Compound	Space group	System	Method	Remark	Formation energy [eV]
BiCu7O12	Im-3, cubic	neutral Cu vacancy (V_Cu) (4-fold site), relative to the pure elements, supercell of 40 atoms	BEEF-vdW	doubtful: it includes the strain energy of another functional's geometry	4.25
NbPt6Sn	P4/mmm, tetragonal	neutral H at an interstitial site (H_i), relative to the pure elements, supercell of 32 atoms	PET-MAD-S 1.6 (machine-learned potential)	-	1.07
AlN2Sc	R3m, rhombohedral	neutral N vacancy (V_N) (next to 3 Al and 1 Sc), relative to the pure elements, supercell of 32 atoms	SCAN+rVV10	doubtful: it includes the strain energy of another functional's geometry	4.91
Sc2RhZn	Fm-3m	neutral Sc-on-Zn antisite, 32-atom cell, from the pure elements	DFT (r2SCAN)	-	1.77
AlCaGePt2	P4/nmm, tetragonal	neutral Al vacancy (V_Al), relative to the pure elements, supercell of 30 atoms	r2SCAN+SOC	doubtful: it includes the strain energy of another functional's geometry	2.58
Nb4V2CN5	P3m1	neutral C vacancy, 48-atom cell, from the pure elements	AM05	doubtful: it includes the strain energy of another functional's geometry	1.53
InNa5S4	P21/m, monoclinic	neutral Na vacancy (V_Na) (site 3 of 4), relative to the pure elements, supercell of 40 atoms	r2SCAN+rVV10	-	3.27
Ba2HfO6Y	Fm-3m, cubic	neutral O vacancy (V_O), relative to the pure elements, supercell of 40 atoms	r2SCAN+rVV10	-	-0.02